r2SCAN+U predicts that Cs2Co3RhF12 (space group C2/m) has a magnetic moment per atom of 0.16 Bohr magnetons per atom.
r2SCAN+rVV10 gives CsPtGa (space group Cmme) a magnetic moment per atom of 0.07 Bohr magnetons per atom.
r²SCAN gives Ca3InH2 (space group Cmcm) a magnetic moment per atom of 0.15 Bohr magnetons per atom.
r²SCAN gives Hf3Co8In (space group P3m1) a magnetic moment per atom of 0.87 Bohr magnetons per atom.
r²SCAN predicts that Ni6InP (space group R-3m) has a magnetic moment per atom of 0.00 Bohr magnetons per atom.
r2SCAN+U gives CrPO4·H2O (space group C2/c) a magnetic moment per atom of 0.33 Bohr magnetons per atom.
r²SCAN predicts that FeCu6Zn3 (space group P2_1/m) has a magnetic moment per atom of 0.00 Bohr magnetons per atom.
r2SCAN+rVV10 predicts that Rb4Pa3PuS12 (space group Im-3m) has a magnetic moment per atom of 0.00 Bohr magnetons per atom.